Computed values

Formula; System; Method; Remark; Energy of the triplet relative to the singlet [kJ/mol]
gaseous IrH(acac)Cl; acac: acetylacetonate; r²SCAN-D4//ωB97X-D3(BJ); -; 11.4
gaseous Pt(N(CH3)2)F5; -; ωB97M-V//ωB97X-D3(BJ); "spin-contaminated; a species has a lower, rearranged form; strong spin-orbit coupling is left out"; 13.0